First-principles data

A neutral Mg-on-Au antisite defect in MgAu₂O₄ in C2/c (28-atom cell, μ_i = μ_i(pure element)) was studied in PET-OMat-S (machine-learned potential), where its E_form equals -3.7 eV. Within GGA-PBEsol, a neutral La-site vacancy in La₂Ag₃Cu₂ in C2/m (28-atom cell, μ_i = μ_i(pure element)) is found to have an E_form of 2.6 eV. A neutral In-site vacancy in MnIn₂SnO₆ in R3̄ (30-atom cell, μ_i = μ_i(pure element)) was studied in N12 (remark: not the ground state; doubtful: it includes the strain energy of another functional's geometry), where its E_form equals 2.6 eV. A neutral Ni-site vacancy in Y₃Co₇Ni₂ in C2/m (36-atom cell, μ_i = μ_i(pure element)) was studied in r2SCAN meta-GGA, where its E_form equals 1.1 eV. A neutral Te-on-Se antisite defect in a sheet of ZrSeTe (48-atom cell, μ_i = μ_i(pure element)) was studied in HSE06 hybrid DFT (remark: doubtful: it includes the strain energy of another functional's geometry), where its E_form equals 0.7 eV. A neutral Ag-site vacancy (site 2 of 4) in Ca₃Ag₈Ga in Cm (36-atom cell, μ_i = μ_i(pure element)) was studied in GGA-PBEsol, where its E_form equals 1.1 eV. A neutral Zr-on-La antisite defect in La₆ZrO₁₂ in R3̄ (38-atom cell, μ_i = μ_i(pure element)) was studied in r2SCAN meta-GGA, where its E_form equals -2.4 eV. A neutral W-site vacancy (site 2 of 3) in Ta₂W₃S₉Se in R3m (45-atom cell, μ_i = μ_i(pure element)) was studied in rVV10, where its E_form equals 4.8 eV. A neutral Np-site vacancy in NpOS in P4/nmm (24-atom cell, μ_i = μ_i(pure element)) was studied in MACE-MPA-0 (machine-learned potential), where its E_form equals 6.4 eV. A neutral Sb-on-P antisite (site 3 of 4) in In8P4As3Sb in P3m1 (48-atom cell, from the pure elements) was studied in PET-OMat-S (machine-learned potential), where its E_form equals 0.3 eV. A neutral Si vacancy in Co6BSi2 in P-62m (27-atom cell, from the pure elements) was studied in r2SCAN+rVV10, where its E_form equals 2.2 eV. A neutral native Ag interstitial in Ca₄MgAg in P4/mmm (24-atom cell, μ_i = μ_i(pure element)) was studied in r2SCAN meta-GGA, where its E_form equals 0.1 eV.